With r2SCAN, we obtain for Si7C [P-43m] a critical tensile strain εc at peak stress of 20 % and an ideal strength in ⟨100⟩ tension of 23.3 GPa.
Calculations on ThAl3 [P63/mmc] with r2SCAN yield a critical tensile strain εc at peak stress of 16 % and an ideal tensile strength in the [001] direction of 13.6 GPa.
With r2SCAN, we obtain for NdCr4Al8 [I4/mmm] a critical tensile strain εc at peak stress of 28 % and an ideal tensile strength in the [001] direction of 14.9 GPa.
With r2SCAN, we obtain for BaCu4O4 [P4/nbm] a critical tensile strain εc at peak stress of 7 % and an ideal tensile strength in the [001] direction of 4.20 GPa.
Calculations on rock-salt HfC [Fm-3m] with r2SCAN yield a critical tensile strain εc at peak stress of 20 % and an ideal strength in ⟨100⟩ tension of 33.9 GPa.
Calculations on D022 TiAl3 with r2SCAN yield a critical tensile strain εc at peak stress of 28 % and an ideal tensile strength in the [001] direction of 27.5 GPa.
With r2SCAN, we obtain for NiZnAl4 [I41/amd] a critical tensile strain εc at peak stress of 36 % and an ideal tensile strength in the [001] direction of 20.05 GPa.